Simulation summary

unsupported (111) nanosheet comprising 6 cationic layers of m-Hf0.5Zr0.5O2 (P21/c), Hf and Zr in alternate planes, bare, 1 Sr on Hf sites and 1 O vacancy per 49 Å² cell, dopants in the outermost cation layer by PBEsol on r²SCAN+rVV10 geometries (remark: the same calculation in r2SCAN+rVV10 missed its lab check) -> segregation energy from the film center, negative if favorable -2.007 eV per Sr